Calculated properties

r²SCAN+rVV10 predicts that the reaction Se-Se + HF → Se-F + H-Se of one molecule with one Se-Se bond in a-GeSe2 (at one 2.36 Å bond picked as typical, with the attacked Se bonded to 1 Se and 1 Ge, and the leaving Se to 1 Ge and 1 Se at an angle of 98° to the bond, with the molecule beside it, before it reacts) (remark: a learned potential made the glass) has a Bader charge of the attacked Se of -0.23 e, a Bader charge of the leaving Se of -0.27 e, a Bader charge of the molecule's F of -0.79 e and a Bader charge of the transferred H of 0.71 e.